{"formula": "InS", "case": "sheet", "xc": "PET-OMAD-S+D3(BJ) (machine-learned potential)", "lowest optical phonon at the zone centre (negative if imaginary) [cm⁻¹]": 35.75}
{"formula": "intermetallic AuAg2Cd", "sg": "P3m1", "xc": "PBE", "lowest optical phonon at the zone centre (negative if imaginary) [cm⁻¹]": 42.67}
{"formula": "zirconium tungsten telluride ZrWTe8", "sg": "P422", "xc": "PET-MAD-S 1.6 (machine-learned potential)", "lowest optical phonon at the zone centre (negative if imaginary) [cm⁻¹]": 59.40}
{"formula": "In2GaAlS6", "sg": "R3", "xc": "PBEsol", "lowest optical phonon at the zone centre (negative if imaginary) [cm⁻¹]": 67.71}
{"formula": "Al2PAs", "sg": "P-4m2", "xc": "LDA", "lowest optical phonon at the zone centre (negative if imaginary) [cm⁻¹]": 118.8}
{"formula": "Zn2TeS", "sg": "P4/mmm", "xc": "LDA", "lowest optical phonon at the zone centre (negative if imaginary) [cm⁻¹]": -118.8}
{"formula": "rhenium telluride ReTe2", "case": "sheet, in the unit cell of WTe2", "xc": "PBE", "lowest optical phonon at the zone centre (negative if imaginary) [cm⁻¹]": 117.0}
{"formula": "lutetium niobium oxide LuNbO4", "sg": "I41/amd", "xc": "PET-OMAD-S (machine-learned potential)", "lowest optical phonon at the zone centre (negative if imaginary) [cm⁻¹]": -68.03}
{"formula": "barium zirconium titanium oxide Ba2ZrTiO6", "sg": "P4mm", "case": "under uniaxial strain of +2% in the [100] direction, other dimensions fixed", "xc": "rigid-ion Morse (force field)", "lowest optical phonon at the zone centre (negative if imaginary) [cm⁻¹]": 101.7}
{"formula": "SiC", "sg": "P3m1", "xc": "PBE", "lowest optical phonon at the zone centre (negative if imaginary) [cm⁻¹]": 181.7}
{"formula": "RuFeAl2", "sg": "P4/mmm", "xc": "SevenNet-0 (machine-learned potential)", "lowest optical phonon at the zone centre (negative if imaginary) [cm⁻¹]": 137.5}
{"formula": "Al2CS", "sg": "P3m1", "xc": "PBEsol+D3", "lowest optical phonon at the zone centre (negative if imaginary) [cm⁻¹]": 145.0}
{"formula": "Pb2Ge3Si7", "sg": "Cm", "xc": "SevenNet-l3i5 (machine-learned potential)", "lowest optical phonon at the zone centre (negative if imaginary) [cm⁻¹]": 35.17}
{"formula": "vanadium niobium carbide VNbC2", "sg": "P-6m2", "case": "(0001) biaxial strain, ε = -3%", "xc": "PET-OMat-S (machine-learned potential)", "lowest optical phonon at the zone centre (negative if imaginary) [cm⁻¹]": 187.3}
{"formula": "silver zinc tin sulfide Ag2ZnSnS4", "sg": "I-42m", "case": "sheared by +3.6% between the [110] and [001] axes", "xc": "SevenNet-l3i5+D3(BJ) (machine-learned potential)", "lowest optical phonon at the zone centre (negative if imaginary) [cm⁻¹]": 44.39}
{"formula": "B3Sb2As", "sg": "Imm2", "case": "biaxially strained by +1.5% in the (001) plane, cell otherwise fixed", "xc": "PBEsol", "lowest optical phonon at the zone centre (negative if imaginary) [cm⁻¹]": 122.8}
{"formula": "chromium iodide CrI3", "sg": "R-3", "xc": "r2SCAN+rVV10", "lowest optical phonon at the zone centre (negative if imaginary) [cm⁻¹]": 55.21}
{"formula": "In3Sb3Se4Te5", "sg": "Cm", "xc": "PET-OMat-S+D3(BJ) (machine-learned potential)", "lowest optical phonon at the zone centre (negative if imaginary) [cm⁻¹]": 38.95}
{"formula": "In2SeS", "sg": "P-3m1", "case": "(0001) biaxial strain, ε = -3%", "xc": "PBE+D3(BJ)", "lowest optical phonon at the zone centre (negative if imaginary) [cm⁻¹]": 19.96}
{"formula": "intermetallic LiMg2Pt", "sg": "Fm-3m", "case": "(001) biaxial strain, ε = -0.5%", "xc": "PET-OMAD-S (machine-learned potential)", "lowest optical phonon at the zone centre (negative if imaginary) [cm⁻¹]": 159.0}
{"formula": "vanadium selenide VSe2", "case": "sheet, ε_biax = +1% in plane", "xc": "PBE", "lowest optical phonon at the zone centre (negative if imaginary) [cm⁻¹]": 115.3}
{"formula": "lithium silicide Li9Si4", "sg": "P63/mmc", "xc": "MACE-MPA-0 (machine-learned potential)", "lowest optical phonon at the zone centre (negative if imaginary) [cm⁻¹]": 51.33}
{"formula": "cubic Laves phase YAl2", "case": "in the unit cell of LuAl2", "xc": "WC", "lowest optical phonon at the zone centre (negative if imaginary) [cm⁻¹]": 171.4}
{"formula": "intermetallic Tc2Al", "sg": "I4/mmm", "case": "uniaxially strained by -1.5% along [001]", "xc": "PET-OMAD-S (machine-learned potential)", "lowest optical phonon at the zone centre (negative if imaginary) [cm⁻¹]": 265.7}
{"formula": "wurtzite AlP", "sg": "P63mc", "case": "+1% uniaxial strain along [11-20]", "xc": "PBEsol", "lowest optical phonon at the zone centre (negative if imaginary) [cm⁻¹]": 98.81, "mean electronic relative permittivity": 8.396, "experiment": "unstrained AlP (zinc-blende, F-43m): electronic permittivity = 7.5"}
{"formula": "magnesium zinc oxide Mg3ZnO4", "sg": "Pm-3m", "xc": "PBE", "lowest optical phonon at the zone centre (negative if imaginary) [cm⁻¹]": 178.7}
{"formula": "titanium selenide TiSe", "sg": "P63/mmc", "xc": "vdW-DF-C09", "lowest optical phonon at the zone centre (negative if imaginary) [cm⁻¹]": 175.1}
{"formula": "sodium niobium nitride NaNbN2", "sg": "R-3m", "xc": "PBEsol", "lowest optical phonon at the zone centre (negative if imaginary) [cm⁻¹]": -82.36, "mean electronic relative permittivity": 10.68, "long-wavelength refractive index (mean over directions)": 3.268}
{"formula": "cubic BaZrO3", "sg": "Pm-3m", "case": "+2.4% uniaxial strain along [111], other dimensions held", "xc": "LDA", "lowest optical phonon at the zone centre (negative if imaginary) [cm⁻¹]": 79.12, "mean electronic relative permittivity": 4.932, "experiment": "unstrained BaZrO3 (Pm-3m): electronic permittivity = 4"}
{"formula": "Sr6SiN2S", "sg": "P4/mmm", "xc": "PET-MAD-S 1.6 (machine-learned potential)", "lowest optical phonon at the zone centre (negative if imaginary) [cm⁻¹]": -64.28}
{"formula": "sulvanite-type Cu3NbS4", "case": "uniaxially strained by -1% along [001]", "xc": "LDA", "lowest optical phonon at the zone centre (negative if imaginary) [cm⁻¹]": 88.75}
{"formula": "Ga", "sg": "Cmce", "case": "+3.6% biaxial strain in the (100) plane", "xc": "SevenNet-l3i5 (machine-learned potential)", "lowest optical phonon at the zone centre (negative if imaginary) [cm⁻¹]": 44.39}